First-principles data

According to GGA-PBEsol, TiIrSi [Pnma] (+0.5% uniaxial strain along [001]) has a calculated energy band gap of 0.00 eV.
At the r2SCAN+rVV10 level, KLiCdO₂ [#12] shows an effective mass of electrons of 0.40 m_e.
At the PET-OMAD-S (machine-learned potential) level, Cu₂ZnGeSe₄ [#31] shows an E_form of -0.34 eV per atom.
At the HSE level, W₃Ru₂ [#166] shows a calculated energy band gap of 0.00 eV.
According to PET-MAD-S 1.6 (machine-learned potential), Mg₂In₄AlZnSn₄ [#23] (-1.5% (010) biaxial strain, out-of-plane dimension fixed) has an E(ε) − E(0) of 3.387 meV/atom and a ⟨σ∥⟩ (tension positive) of -1.539 GPa.
At the LDA level, KGaBr₆ [#1] (uniaxial [001] strain of -3%) shows a calculated energy band gap of 2.02 eV.
At the GGA-PBEsol level, CaTlO₆I [#149] shows a lowest q = 0 optical phonon frequency ν_opt (minus sign if imaginary) of 51.57 cm^-1.
At the r2SCAN+rVV10 level, AgZn₂AlTe₄ [#121] shows a hole eff. mass (directional harmonic avg.) of 0.291 m_e.